| crystal | symmetry | functional | remark | ΔE_mix vs. P21/m BaPtAuBiSb and P21/m BaPtAuAsSb [meV per atom] |
|---|---|---|---|---|
| Ba2Pt2Au2BiAsSb2 | Pm | rSCAN | doubtful: it includes the strain energy of another functional's geometry | 8.786 |